crystal & system & functional & remark & result \\
\hline
Si-O bond breaking by the HF/H$_{3}$O⁺ pair in the water-solvated Si(CH$_{3}$)$_{2}$F-OSiH$_{3}$ cluster model of a low-dielectric-constant organosilicate & explicit solvation by 3 extra waters, 1 molar etchant in preassociated form, direct channel, not via an adduct & ωB97M-V/C-PCM//B3LYP-D4 & this method missed its lab check; a lower path may exist & ΔG‡ at 25 °C (maximum rise in G from the reactants or any prior minimum) 100.4 kJ/mol; log10 k (Eyring, per bond, k in s⁻¹, 25 °C, 1 M preassociated etchant) -4.8 \\
aqueous cleavage of the Si-O bond of Si(OH)2-O in the ring Si(OH)2O(Si(OH)2O)3 (a cluster model of SiO2) by water & microsolvated by 3 additional waters, in pure water, associative channel, not the lowest located & LC-ωPBE-D3(BJ)/SMD//B3LYP-D4 & this method missed its lab check & ΔG‡ at 25 °C (maximum rise in G from the reactants or any prior minimum) 83.6 kJ/mol \\
aqueous reaction Si(NHSiH$_{3}$)$_{2}$(OH)-OSiH$_{3}$ + H$_{3}$O⁺ (acid hydrolysis of the Si-O bond, silicon oxynitride cluster model) & 3 additional explicit water molecules, 1 M etchant, associative pathway, not the lowest path found & ωB97M-V/C-PCM//B3LYP-D4 & this method missed its lab check & ΔG‡ at 25 °C (maximum rise in G from the reactants or any prior minimum) 74.4 kJ/mol \\
the aqueous cleavage of the Zr-O bond of Zr(OH)3-OZr(OH)3 (a cluster model of ZrO2) by H2PO4⁻ & 3 further explicit waters, etchant at 1 mol/L, a path on which the metal first binds the new group & PBE0-D3(BJ)/SMD//B3LYP-D4 & this method missed its lab check; the metal has fewer neighbors than in many solids, so may react far more easily than its film; the metal may hold too few waters; ωB97M-V's barriers on metals are below measured ones; forms with a further bridge, which can be much lower, were left out & ΔG‡ at 25 °C (maximum rise in G from the reactants or any prior minimum) 43.9 kJ/mol; log10(k$_{Eyring}$/s⁻¹) per bond at 25 °C with 1 mol/L etchant 5.1 \\